Computed values

crystal & theory & remark & low-frequency dielectric constant \\
\hline
amorphous silicon aluminum oxynitride (Si0.67Al0.33O1.117N0.479) & r2SCAN & a learned potential made the glass & 6.58 \\
melt-quenched amorphous TiO$_{2}$–ZrO$_{2}$ (85 mol% TiO$_{2}$, 15 mol% ZrO$_{2}$) & r2SCAN & a learned potential made the glass & 30.5 \\